Crystal & Space group & System & Method & Remark & Result \\
\hline
alpha-quartz silica & - & pair made of a F substitutional on O and a S substitutional on O, charge -1, atom: F with 1 Si at 1.68 Å, part of the defect & PBEsol ΔSCF on r2SCAN geometries & such values missed their lab check, which had only other elements & F 1s XPS chemical shift vs. F on the O site (q = +1) -6.38 eV \\
bare Co(0001) & - & F atom (bonded to Mo; F-Mo 1.86 Å) of intact adsorbed MoF6, coverage 1.19 per nm² & RPBE ΔSCF on r2SCAN+rVV10 geometries & not checked against measurements; at best metastable, as a reacted form is lower; a charge-transfer final state, so the main line may lie higher & F 1s core-level shift (CLS) from F bound to Mo in gas-phase MoF$_{6}$ after conversion to the vacuum scale by adding the adsorbate-free surface's work function -4.76 eV \\
hydroxylated monoclinic HfO$_{2}$ ($\bar{1}$11) facet with 2.3 terminal OH and 2.3 μ-OH groups per nm² & - & F atom (bonded to Hf of the surface) of reacted XeF2 (split into Xe (on Hf) and 2 × F (on Hf)), adsorbate coverage of 0.76 per nm² & HSE06 ΔSCF on r2SCAN+rVV10 geometries & not checked against measurements; other products may be lower & F 1s binding energy shift relative to F bonded to Xe in gas-phase XeF$_{2}$ -2.61 eV \\
amorphous Al$_{2}$O$_{3}$ with a surface OH density of 7.2 nm⁻² & - & F atom (bonded to Al of the surface; accepting an H bond from O) of reacted F2 (split into 2 × F (on Al)), adsorbate coverage of 0.90 per nm² & PBEsol ΔSCF on r2SCAN+rVV10 geometries & not checked against measurements; one small patch, and a learned potential made the glass; the surface is metastable, as it has a lower form; other products may be lower & F 1s BE shift (reference: F attached to F in F$_{2}$ vapor) -5.67 eV \\
clean (110) surface of NiAl & - & F atom (bonded to Mo, and to Al of the surface; F-Mo 2.08 Å, F-surface Al 1.82 Å; one of 2 alike) of intact adsorbed MoF6, adsorbate coverage of 1.08 per nm² & r2SCAN ΔSCF on r2SCAN+rVV10 geometries & not checked against measurements; partly dissociated, with a bond stretched by over 18% & F 1s core-level shift (CLS) from F bound to Mo in gas-phase MoF$_{6}$ after conversion to the vacuum scale by adding the adsorbate-free surface's work function -3.42 eV; F 1s binding-energy shift excluding final-state relaxation, relative to F bound to Mo in gaseous MoF$_{6}$ and aligned to the vacuum level by adding the adsorbate-free work function -1.20 eV; core-hole screening part of the F 1s CLS relative to F bonded to Mo in an isolated MoF$_{6}$ molecule, with the pre-adsorption surface work function added to the binding energy -2.22 eV \\
monoclinic zirconia & - & pair made of a F substitutional on O and a Ge substitutional on Zr, charge +1, on the O site with 3 Zr at 2.05 to 2.16 Å, atom: F with 2 Zr at 2.20 to 2.27 Å, 1 Ge at 2.39 Å and 5 O at 2.60 to 2.80 Å, part of the defect & r2SCAN ΔSCF & such values missed their lab check, which had only other elements & F 1s XPS chemical shift vs. F on the O site (q = +1) -0.91 eV; F 1s BE shift due to initial-state effects, relative to the F-on-O defect at q = +1 -0.70 eV; final-state component of the F 1s CLS (vs. F_O with q = +1) -0.21 eV \\
periclase (magnesium oxide) & - & pair made of a F substitutional on O and a vacancy on the O sublattice, charge +1, atom: F with 6 Mg at 2.16 to 2.25 Å, part of the defect & PBEsol ΔSCF on r2SCAN geometries & such values missed their lab check, which had only other elements & F 1s XPS chemical shift vs. F on the O site (q = +1) -0.24 eV \\
hydrogen-passivated Si(111) surface with one H per outermost Si atom & - & F atom (in F2N; bonded to N; one of 2 alike) of reacted NF3 (split into F2N (on Si) and F (on Si)), adsorbate coverage of 0.87 per nm² & HSE06 ΔSCF on r2SCAN+rVV10 geometries & not checked against measurements; other products may be lower; less sure, as electrons probably drifted into a level that the hole pulls down & F 1s binding energy shift relative to F bonded to N in gas-phase NF$_{3}$ -4.35 eV \\
adsorbate-free Ir (111) facet & - & F atom (bonded to Ir of the surface; one of 2 alike) of the adsorbed product of the step WF5* → WF4* + F* (earlier: WF6 dissociates at its bond to F), adsorbate coverage of 0.98 per nm² & r2SCAN ΔSCF on r2SCAN+rVV10 geometries & not checked against measurements; the product may have lower forms & F 1s core-level shift (CLS) from F bound to W in gas-phase WF$_{6}$ after conversion to the vacuum scale by adding the adsorbate-free surface's work function -6.15 eV; F 1s binding-energy shift excluding final-state relaxation, relative to F bound to W in gaseous WF$_{6}$ and aligned to the vacuum level by adding the adsorbate-free work function -2.64 eV; core-hole screening part of the F 1s CLS relative to F bonded to W in an isolated WF$_{6}$ molecule, with the pre-adsorption surface work function added to the binding energy -3.51 eV \\
amorphous InGaZnO$_{4}$ with a surface OH density of 6.9 nm⁻² & - & F atom (bonded to W; accepting an H bond from O; one of 4 alike) of intact adsorbed WF6, adsorbate coverage of 0.86 per nm² & HSE06 ΔSCF on r2SCAN+rVV10 geometries & not checked against measurements; one small patch, and a learned potential made the glass; the surface is metastable, as it has a lower form; a bond of the surface opens & F 1s binding energy shift relative to F bonded to W in gas-phase WF$_{6}$ -3.53 eV \\
amorphous Si3N4 with 4.3 NH2 and 4.3 NH per nm² & - & F atom (in F5Mo; bonded to Mo; F-Mo 1.92 Å) of reacted MoF6 (split into F5Mo (on N) and F (on Si)), coverage 0.86 per nm² & r2SCAN ΔSCF on r2SCAN+rVV10 geometries & not checked against measurements; one small patch, and a learned potential made the glass; the surface is metastable, as it has a lower form; other products may be lower; less sure, as electrons probably drifted into a level that the hole pulls down & F 1s binding energy shift relative to F bonded to Mo in gas-phase MoF$_{6}$ -5.71 eV; screening contribution to the F 1s binding energy shift with respect to F bound to Mo in gaseous MoF$_{6}$ -1.13 eV \\
bare RuAl(110) & - & F atom (bonded to N; one of 3 alike) of intact adsorbed NF3, coverage 1.00 per nm² & RPBE ΔSCF on r2SCAN+rVV10 geometries & not checked against measurements; at best metastable, as a reacted form is lower & F 1s core-level shift (CLS) from F bound to N in gas-phase NF$_{3}$ after conversion to the vacuum scale by adding the adsorbate-free surface's work function -4.90 eV \\
clean (10$\bar{1}$0) surface of AlN & - & F atom (bonded to Al of the surface; F-surface Al 1.69 Å; one of 2 alike) of reacted SF6 (split into F3S (on N) and 3 × F (on Al)), adsorbate coverage of 1.08 per nm² & r2SCAN ΔSCF on r2SCAN+rVV10 geometries & not checked against measurements; other products may be lower & F 1s binding energy shift relative to F bonded to S in gas-phase SF$_{6}$ -5.10 eV; initial-state component of the F 1s binding energy shift with respect to F bound to S in gaseous SF$_{6}$ -3.50 eV; screening contribution to the F 1s binding energy shift with respect to F bound to S in gaseous SF$_{6}$ -1.60 eV \\
NiSi(010) (clean surface, Pnma indexing, b = shortest axis) & - & F atom (bonded to Si of the surface) of reacted SiF4 (split into F3Si (on Si) and F (on Si)), adsorbate coverage of 0.89 per nm² & PBEsol ΔSCF on r2SCAN+rVV10 geometries & not checked against measurements; the thin slab distorts; the surface is metastable, as it has a lower form; other products may be lower & F 1s core-level shift (CLS) from F bound to Si in gas-phase SiF$_{4}$ after conversion to the vacuum scale by adding the adsorbate-free surface's work function -4.74 eV \\
bare Mo(110) & - & F atom (bonded to 3 Mo of the surface; one of 2 alike) of reacted XeF2 (split into Xe (on Mo) and 2 × F (on Mo)), coverage 0.89 per nm² & RPBE ΔSCF on r2SCAN+rVV10 geometries & not checked against measurements; other products may be lower & F 1s core-level shift (CLS) from F bound to Xe in gas-phase XeF$_{2}$ after conversion to the vacuum scale by adding the adsorbate-free surface's work function -2.20 eV \\
bare CoSi2(111), ending in a Si-Co-Si trilayer & - & F atom (bonded to Si of the surface) of reacted SiF4 (split into F3Si (on Co) and F (on Si)), coverage 0.91 per nm² & RPBE ΔSCF on r2SCAN+rVV10 geometries & not checked against measurements; other products may be lower & F 1s core-level shift (CLS) from F bound to Si in gas-phase SiF$_{4}$ after conversion to the vacuum scale by adding the adsorbate-free surface's work function -4.90 eV \\
clean (100) surface of TiN & - & F atom (bonded to Ti of the surface) of reacted HF (split into F (on Ti) and H (on Ti)), adsorbate coverage of 0.86 per nm² & r2SCAN ΔSCF on r2SCAN+rVV10 geometries & not checked against measurements; other products may be lower & F 1s core-level shift (CLS) from F bound to H in gas-phase HF after conversion to the vacuum scale by adding the adsorbate-free surface's work function -7.60 eV; F 1s binding-energy shift excluding final-state relaxation, relative to F bound to H in gaseous HF and aligned to the vacuum level by adding the adsorbate-free work function -2.52 eV; core-hole screening part of the F 1s CLS relative to F bonded to H in an isolated HF molecule, with the pre-adsorption surface work function added to the binding energy -5.08 eV \\
wurtzite gallium nitride & P6$_{3}$mc, #186 & F substitutional on N, charge 0, atom: F with 3 Ga at 1.92 to 2.26 Å, part of the defect & r2SCAN ΔSCF & such values missed their lab check, which had only other elements & F 1s XPS chemical shift vs. F on the N site (q = +2) -1.80 eV; F 1s BE shift due to initial-state effects, relative to the F-on-N defect at q = +2 -2.03 eV; final-state component of the F 1s CLS (vs. F_N with q = +2) 0.23 eV \\
clean anatase TiO$_{2}$(101) & - & F atom (in F5Mo; bonded to Mo, and to Ti of the surface; one of 2 alike) of reacted MoF6 (split into F5Mo (on O and Ti) and F (on Ti)), adsorbate coverage of 0.86 per nm² & HSE06 ΔSCF on r2SCAN+rVV10 geometries & not checked against measurements; other products may be lower & F 1s binding energy shift relative to F bonded to Mo in gas-phase MoF$_{6}$ -2.29 eV \\
cubic scandium oxide & Ia$\bar{3}$, #206 & F substitutional on O, charge -1, atom: F with 4 Sc at 2.14 to 2.60 Å and 4 O at 2.67 to 2.76 Å, part of the defect & PBEsol ΔSCF on r2SCAN geometries & such values missed their lab check, which had only other elements & F 1s XPS chemical shift vs. F on the O site (q = +1) -0.84 eV \\
adsorbate-free Cu (111) facet & - & F atom (bonded to Hf; one of 2 alike) of intact adsorbed HfF4, adsorbate coverage of 1.14 per nm² & RPBE ΔSCF on r2SCAN+rVV10 geometries & not checked against measurements & F 1s core-level shift (CLS) from F bound to Hf in gas-phase HfF$_{4}$ after conversion to the vacuum scale by adding the adsorbate-free surface's work function -3.08 eV \\
4H-silicon carbide & P6$_{3}$mc, #186 & pair made of a B substitutional on C and the F interstitial, 4H polytype, charge 0, on the C site with 4 Si at 1.89 Å, atom: F with 1 B at 1.48 Å and 1 Si at 1.63 Å, part of the defect & r2SCAN ΔSCF & such values missed their lab check, which had only other elements & F 1s XPS chemical shift vs. F on the C site (q = +1) -0.30 eV; F 1s BE shift due to initial-state effects, relative to the F-on-C defect at q = +1 -0.65 eV; final-state component of the F 1s CLS (vs. F_C with q = +1) 0.35 eV \\
monoclinic gallium oxide & - & pair made of a C substitutional on O and a F substitutional on O, charge -1, on the O site with 4 Ga at 1.87 to 2.07 Å and the O site with 3 Ga at 1.84 to 1.94 Å, atom: F with 3 Ga at 1.84 to 2.36 Å, part of the defect & PBEsol ΔSCF on r2SCAN geometries & such values missed their lab check, which had only other elements & F 1s XPS chemical shift vs. F on the O site (q = +1) -1.43 eV \\
bare Ru(0001) & - & F atom (bonded to 3 Ru of the surface; one of 3 alike) of reacted ClF3 (split into Cl (on Ru) and 3 × F (on Ru)), coverage 0.99 per nm² & RPBE ΔSCF on r2SCAN+rVV10 geometries & not checked against measurements; other products may be lower & F 1s binding energy shift relative to the average over inequivalent F atoms bonded to Cl in gas-phase ClF$_{3}$, with the adsorbate-free surface's work function added -4.91 eV \\